DFT results

Formula & Space group & Theory & net magnetization [μB per atom] \\
\hline
Re3NCl6 & P-1 & r²SCAN+rVV10 & 0.00 \\